{"formula": "La2Pd6Sn", "sg": "P-3m1", "xc": "DFT (PBEsol)", "bulk modulus B0 [GPa]": 117}
{"formula": "Lu2S2Te (010) surface", "sg": "Immm", "case": "13.1 Å thin film", "xc": "HSE06 hybrid DFT", "theoretical direct band gap [eV]": 2.740}
{"formula": "Cd2In3P3Se3Zn", "sg": "Cm", "xc": "WC", "ΔHf [eV per atom]": -0.4}
{"formula": "WAl", "sg": "P4/nmm", "case": "(001) surface, 11.6 Å film", "xc": "rev-vdW-DF2", "work function [eV]": 3.8}